Calculated properties

formula, symmetry, theory, remark, formation energy per atom [eV atom⁻¹]
CNbV, "R3m, no. 160", r²SCAN, -, -0.5
BaPb3O4, I4mm, HSE, -, -1.4
C2SbV4Zn, "P-6m2, no. 187", mBEEF, doubtful: it includes the strain energy of another functional's geometry, -0.3
GeSi5Ti2V, "C2, no. 5", r2SCAN+SOC, -, -0.5
HgMgTe5Zn3, "R3m, no. 160", HSE, -, -0.6
C3HfTa2, "Immm, no. 71", LDA, -, -0.8
InLi2O4Rh, "P2/m, no. 10", r²SCAN, -, -1.7
Au2Na4PSb, "Amm2, no. 38", r²SCAN, -, -0.5
CsNbO3, P4mm, r²SCAN, -, -2.7
IrPtW2, "Cmmm, no. 65", vdW-DF-cx, -, -0.2
Fe3GaIn2Nb3Ni3, "Imm2, no. 44", HSE, doubtful: the cell isn't fully relaxed, -0.1
CClLaN2, "P2_1/m, no. 11", LDA, -, -1.5
BaSn16Sr7, "Pm, no. 6", r²SCAN, doubtful: it includes the strain energy of another functional's geometry, -0.5
GeSe8SiSn2, "P-1, no. 2", PET-OMat-S+D3(BJ) (machine-learned potential), -, -0.3
Ta3VW4, "Cmmm, no. 65", LDA, doubtful: it includes the strain energy of another functional's geometry, 0.0
FTeY, "P4/nmm, no. 129", GGA-PBEsol, -, -2.0
Au2Hf2Pd3Pt, "C222, no. 21", RPA@r2SCAN, -, -0.8
Mo2PtRh, "P4/mmm, no. 123", LDA, -, -0.3
BaMg2Zn2, "Cmmm, no. 65", r²SCAN, -, -0.1
Au4BaLa2Sn4Sr, "C2/m, no. 12", SevenNet-l3i5 (machine-learned potential), -, -0.8
AgNi5, "P4/mmm, no. 123", LDA, doubtful: it includes the strain energy of another functional's geometry, 0.2
Au3La2Zn, "Pmm2, no. 25", vdW-DF-C09, doubtful: it includes the strain energy of another functional's geometry, -0.7
PtW, "Pmma, no. 51", r²SCAN, -, -0.2
N5W3Zr2, "P-6m2, no. 187", r²SCAN, -, -0.9